First-principles data

Mg on Si's site next to a vacancy of Si in 4H-SiC in P63mc (on the quasi-cubic site of Si and the quasi-cubic site of Si, net spin 0 μB at charge 0 and 1 μB at charge -1, in a metastable form at charge 0) was studied in HISS (remark: the same atoms are lower as another defect; may be a broken-symmetry spin state; from an extrapolated curve; such barriers missed their lab check, and real ones can be far lower), where its classical capture barrier from the configuration-coordinate curves (electron capture at charge 0) equals 2.34 eV and its classical capture barrier from the configuration-coordinate curves (hole capture at charge -1) equals 0.15 eV.